Computed values

compound, system, method, remark, "lowest single-hop barrier, charge +1, proton hopping to another O [eV]"
H interstitial in amorphous In-Zn-O (In:Zn = 2:1), mean of the values at the individual sites, HSE06, a learned potential made the glass; not checked against measurements, 0.74